First-principles data

## Cl-terminated monoclinic HfO₂(1̄11) (2.3 terminal and 6.9 bridging Cl nm⁻²), MoO2Cl2 adsorbed, supercell area of 1.31 nm²
transition-state theory on HSE06-D3(BJ)//r²SCAN+rVV10 results
remark: not checked against measurements; includes the strain of a crowded layer
log10 of the rate constant for non-dissociative desorption in s⁻¹ at 150 °C: 10.0
log10 of the rate constant for non-dissociative desorption in s⁻¹ at 250 °C: 11.3
log10 of the rate constant for non-dissociative desorption in s⁻¹ at 350 °C: 12.1
log10 of the rate constant for non-dissociative desorption in s⁻¹ at 450 °C: 12.7

## pristine Cu(111), reaction HfCp(OMe)3 → Hf(C5H5)(OMe)2* + OMe* (HfCp(OMe)3 = (cyclopentadienyl)trimethoxohafnium) at a full inhibitor layer of acetylacetone (enol) (bound by Hacac → C5H7O2* + ½ H2; 2.7 per nm²), less one molecule per cell,, supercell area of 1.48 nm²
rev-vdW-DF2//r²SCAN+rVV10 results
remark: not checked against measurements; a lower path may exist; the inhibitors move aside, over an unknown barrier
TS energy relative to separated reactants: 0.24 eV
activation barrier relative to the adsorbed state: 0.69 eV
ΔE‡ shift of the TS level by the inhibitor (inhibited − uninhibited, best site on each): 0.41 eV

## bare TiN(100), Si2Cl6 adsorbed on a full inhibitor layer of butanethiol (bound by BuSH → C4H9S* + ½ H2; 5.6 per nm²), less one molecule per cell,, 1.78 nm² cell, gas at 10 Pa
transition-state theory on r²SCAN+rVV10 results
remark: not checked against measurements; the reference layer relaxed to a lower form; with estimated vibrations
log10 of the equilibrium fractional coverage of the molecular (non-dissociated) precursor state at 400 °C, ignoring its reactions: -10.6

## amorphous SiO₂ with 4.1 OH·nm⁻² following the surface reaction O-H* + Ru(cymene)(chd) → O-Ru(cymene)(chd·H)*, H2 adsorbed, supercell area of 1.45 nm²
transition-state theory on r²SCAN+rVV10 results
remark: not checked against measurements; one patch of a glass that a learned potential made; the precursor's own reaction is doubtful; the slab has a lower form
Arrhenius desorption activation energy of the intact molecule at 250 °C: 0.05 eV
lg(A/s⁻¹) for desorption of the undissociated molecule, T = 250 °C: 12.1
log10 of the rate constant for non-dissociative desorption in s⁻¹ at 150 °C: 11.5
log10 of the rate constant for non-dissociative desorption in s⁻¹ at 250 °C: 11.6
log10 of the rate constant for non-dissociative desorption in s⁻¹ at 350 °C: 11.6
log10 of the rate constant for non-dissociative desorption in s⁻¹ at 450 °C: 11.7

## H/Ru(0001) (θ = 1 ML, fcc hollows), reaction HfCp(NMe2)3 → Hf(C5H5)(NMe2)2* + NMe2* (HfCp(NMe2)3 = (cyclopentadienyl)tris(dimethylamido)hafnium), A = 1.01 nm², P = 10 Pa
transition-state theory on rev-vdW-DF2//r²SCAN+rVV10 results
remark: this method missed its lab check on sticking probabilities; a lower, reacted state exists; an approximate top, which may be no true saddle; another reaction may be faster; crowded by its periodic images; with estimated vibrations
base-10 logarithm of the unimolecular rate constant from the adsorbed state in s⁻¹ at 250 °C: -1.0

## pristine W(110), HfCl4 adsorbed on a full inhibitor layer of acetone (bound by acetone → C3H5O* + ½ H2; 4.7 per nm²), less one molecule per cell,, A = 1.48 nm², P = 10 Pa
transition-state theory on optB88-vdW//r²SCAN+rVV10 results
remark: not checked against measurements; with estimated vibrations
log10 of the equilibrium fractional coverage of the molecular (non-dissociated) precursor state at 250 °C, ignoring its reactions: -6.0

## amorphous Si₃N₄ surface with 4.3 NH₂ nm⁻² and 4.3 NH nm⁻², reaction C9H22NO3Si* → C9H20O3Si + NH2* at a full inhibitor layer of (3-aminopropyl)triethoxysilane (bound by APTES → SiC9H22NO3* + H*; 1.7 per nm²), supercell area of 1.16 nm²
transition-state theory on r²SCAN+rVV10 results
remark: this method missed its lab check on layers' densities and losses; its edge-sharing tetrahedra may be unusually reactive; one patch of a glass that a learned potential made; the slab has a lower form
common logarithm of k_des in s⁻¹ for the volatile product at 250 °C: 9.4

## dimerized Si(100)-(2×1) slab bearing one NH₂ per dimer along one side of the row and one H per dimer along the other, tetrakis(dimethylamido)hafnium adsorbed on a full inhibitor layer of butanethiol (bound by BuSH + NH2* → C4H9S* + NH3; 3.4 per nm²), less one molecule per cell,, supercell area of 1.18 nm²
rev-vdW-DF2//r²SCAN+rVV10 results
remark: not checked against measurements
ΔE_ads for the molecularly adsorbed state (negative = stable): -0.76 eV

## pristine Co(0001), dichlorobis(cyclopentadienyl)hafnium adsorbed, supercell area of 0.84 nm²
transition-state theory on r²SCAN+rVV10 results
remark: crowded by its periodic images; the adsorbed molecule has a nearly broken bond
Arrhenius desorption activation energy of the intact molecule at 250 °C: 1.80 eV
lg(A/s⁻¹) for desorption of the undissociated molecule, T = 250 °C: 18.1
log10 of the rate constant for non-dissociative desorption in s⁻¹ at 150 °C: -3.3
log10 of the rate constant for non-dissociative desorption in s⁻¹ at 250 °C: 0.8
log10 of the rate constant for non-dissociative desorption in s⁻¹ at 350 °C: 3.5
log10 of the rate constant for non-dissociative desorption in s⁻¹ at 450 °C: 5.5

## pristine Mo(110), tricarbonyl(cycloheptatriene)molybdenum adsorbed on a full inhibitor layer of acetic acid (bound by AcOH → C2H3O* + O* + ½ H2; 3.9 per nm²), A = 1.54 nm², P = 10 Pa
transition-state theory on r²SCAN+rVV10 results
remark: not checked against measurements; with estimated vibrations
log10 of the equilibrium fractional coverage of the molecular (non-dissociated) precursor state at 250 °C, ignoring its reactions: -6.9

## pristine Pt(111), reaction Ru(tmm)(CO)3 → C7H5O3Ru* + H* (by C-H scission; Ru(tmm)(CO)3 = tricarbonyl(trimethylenemethane)ruthenium) at a full inhibitor layer of pyridine (bound by pyridine → C5H4N* + ½ H2; 4.2 per nm²), less one molecule per cell,, A = 1.67 nm², P = 10 Pa
transition-state theory on optB88-vdW//r²SCAN+rVV10 results
remark: not checked against measurements; from a constrained structure, not a true saddle; the inhibitors move aside, over an unknown barrier; the rate leaves out the wait in a deeper state, so may be far too fast; the top may be a constrained point on the way into the layer; with estimated vibrations
Arrhenius activation energy for reaction from the adsorbed state (250 °C): 1.18 eV
base-10 logarithm of the unimolecular rate constant from the adsorbed state in s⁻¹ at 250 °C: 0.8
log10 of the reverse rate constant in s⁻¹ at 250 °C: -3.2
log10 of the reactive sticking coefficient at 250 °C: -10.9

## bare cubic-phase TaN(100) with a distortion, reaction [C4H9O3P]H* + HfCl4 → [C4H9O3P]HfCl3* + HCl at a full inhibitor layer of butylphosphonic acid (bound by BuPO3H2 → PC4H10O3* + ½ H2; 5.2 per nm²), less one molecule per cell,, A = 1.54 nm², P = 10 Pa
transition-state theory on optB88-vdW//r²SCAN+rVV10 results
remark: not checked against measurements; from a constrained structure, not a true saddle; its electronic state is in doubt; the ideal slab's distortion is peculiar to this cell; the reference layer relaxed to a lower form; with estimated vibrations
Arrhenius activation energy for reaction from the adsorbed state (250 °C): 2.00 eV
base-10 logarithm of the unimolecular rate constant from the adsorbed state in s⁻¹ at 250 °C: -7.7
log10 of the reactive sticking coefficient at 250 °C: -18.1